First-principles data

Formula, Case, Functional, Remark, Vertical level above valence band (charge 0 to +1) [eV], Vertical level below conduction band (charge 0 to +1) [eV]
melt-quenched amorphous Ge33.33O66.67, "F incorporated on the O site (F_O), mean over sites", HSE06 hybrid DFT, this method missed its lab check; a learned potential made the glass, 1.62, 3.60